First-principles data

PET-OMAD-S (machine-learned potential) predicts that Al5Co2Ta (space group I4/mmm, #139) (P = 6 GPa) has a shear modulus (Hill average) of 118.5 GPa, a Young's modulus (Hill average) of 287.6 GPa, an elastic constant C11 of 331.5 GPa, an elastic constant C12 of 54.62 GPa, an elastic constant C13 of 112.7 GPa and an elastic constant C33 of 281.6 GPa. When CuCl (F-43m) is measured, the shear modulus is 8.9 GPa, the Young's modulus is 24.8 GPa, the C11 is 47 GPa (sphalerite, 300 K), the C12 is 36.3 GPa (cubic, single crystal, 298 K) and the C44 is 13.6 GPa (cubic, single crystal, 298 K). GFN1-xTB (tight binding) predicts that zinc-blende CuCl (space group F-43m) has a shear modulus (Hill average) of 12.63 GPa, a Young's modulus (Hill average) of 35.40 GPa, an elastic constant C11 of 69.53 GPa, an elastic constant C12 of 54.81 GPa and an elastic constant C44 of 18.14 GPa. MACE-MPA-0 (machine-learned potential) gives CdMg3CsSb3 (space group Pmm2, #25) a shear modulus (Hill average) of 11.29 GPa, a Young's modulus (Hill average) of 29.22 GPa, a Poisson's ratio (Hill average) of 0.294, a longitudinal speed of sound in a polycrystal of 3.010 km/s, a transverse speed of sound in a polycrystal of 1.625 km/s and an elastic Debye temperature of 168.1 K. MACE-MPA-0 (machine-learned potential) gives GaSc4YN6 (space group P3m1, #156) a shear modulus (Hill average) of 120.9 GPa, a Young's modulus (Hill average) of 297.2 GPa, an elastic constant C11 of 359.4 GPa, an elastic constant C12 of 103.8 GPa, an elastic constant C13 of 82.64 GPa and an elastic constant C33 of 390.6 GPa.